Simulation summary

Ca<sub>3</sub>GeS (space group No. 62) by LDA → effective mass of electrons 1.08 m_e
GaB5N4P2 (space group Amm2), at 4.5 GPa by HSE06@PBE → calculated bandgap energy 1.02 eV
SrCd2Ge2 (space group I4/mmm), on the lattice of SrZn2Ge2 by r2SCAN+rVV10 → calculated bandgap energy 0.00 eV
RbNaHI (space group No. 99), under uniaxial strain of -1% in the [001] direction by PBE+D3 → E<sub>strain</sub> 0.293 meV/atom, uniaxial stress (tension positive) -0.277 GPa
orthorhombic FeS<sub>2</sub> by GW (G0W0@PBE) → calculated bandgap energy 0.60 eV
Ga<sub>3</sub>Al<sub>3</sub>Sb<sub>3</sub>Bi<sub>2</sub>As (space group No. 8), at a pressure of 4.5 GPa by LDA (remark: doubtful) → effective mass of electrons 0.16 m_e
ScInO<sub>3</sub> (space group No. 161) by PBEsol → unit cell dimension a 5.400 Å, unit-cell parameter c 14.41 Å, ρ 5.689 g/cm3, mean nearest-neighbor separation 2.072 Å, distance from scandium to the closest atom in its first coordination shell 2.059 Å, d<sub>max</sub> from Sc to its first coordination shell 2.187 Å
Mg<sub>3</sub>ZnO<sub>4</sub> (space group No. 47), shear strain of +2.25% between the [001] and [100] directions by PBE → mean nearest-neighbor separation 2.107 Å, distance from zinc to the closest atom in its first coordination shell 2.133 Å, d<sub>max</sub> from Zn to its first coordination shell 2.199 Å
distorted 1T-NbTe<sub>2</sub>, at a pressure of 6 GPa by optB88-vdW → calculated bandgap energy 0.00 eV [experiment: NbTe2 (C2/m) at ambient pressure: band gap 0 eV (a metal, no gap)]
In3GaSe4 (space group P3m1), +2% uniaxial strain along [1-100] by PBE+D3(BJ) → V/N 28.5 A^3/atom
BaSrGe2O6 (space group P4/mmm) by PBEsol → average DOS within approximately ±0.2 eV of the Fermi level 0.023 states/eV per atom
ScAlO<sub>3</sub> (space group No. 15), at a pressure of 4 GPa by TPSS → calculated bandgap energy 4.16 eV